Calculated properties

- MnI2, sheet, +2% uniaxial strain along a shortest lattice vector: DFT-PBE largest on-site spin moment 4.211 μB